First-principles data

Q: What does r2SCAN meta-GGA give for SnPdSm [Pnma]?
A: The K_0 is 95 GPa.

Q: What does HSE06 hybrid DFT give for V3NdBa2O11 [P21/c] (remark: 4f moments left out)?
A: The total magnetic moment per atom is 0.00 μ_B/atom.

Q: What does B3LYP give for Ca3CuZr4As8O32 [Fmm2] (remark: the magnetic order is undecided)?
A: The total magnetic moment per atom is 0.02 μ_B/atom.

Q: What does HSE06 hybrid DFT give for VAl7La24O48 [Cm]?
A: The density is 5.80 g/cm³ and the ΔE vs. competing phases is 25 meV atom⁻¹.